We ran r2SCAN on orthorhombic ordered YSe0.75S0.25 in Cmmm and found that its unscreened Drude plasma frequency ħω_p is 3.71 eV, its minimum principal-axis bare plasma energy ħω_p,min is 2.95 eV, its energy of the lowest-lying plasmon is 2.84 eV, its width Δ(ħω) of the transparency band above the plasmon is 0.00 eV, its plasmonic figure of merit −ε′/ε″ at 633 nm is 1.2 and its total solar absorptance of an opaque surface is 37 %.
When tetragonal niobium gallium boride Nb5GaB2 in I4/mcm is calculated with r2SCAN, the average interband ε₂ between 800 and 2500 nm is 39.
When tetragonal Ti-Mn-Fe compound Ti2MnFe in P4/mmm is calculated with r2SCAN, the EFG tensor eigenvalue Vzz for Ti is -0.02 ×10²¹ V/m², the EFG tensor eigenvalue Vzz for Mn is -0.76 ×10²¹ V/m², the asymmetry parameter of the electric field gradient at Mn is 0.00, the size of the Mn NMR quadrupolar coupling CQ is 6.09 MHz, the highest ν_NQR(Mn) is 1.83 MHz and the EFG tensor eigenvalue Vzz for Fe is 1.09 ×10²¹ V/m².
We ran r2SCAN on HoCdRhO4 in Imma and found that its electron m* (∥ b) is 0.42 m0, its c-axis electron effective mass is 0.47 m0 and its electron effective mass along a is 0.62 m0.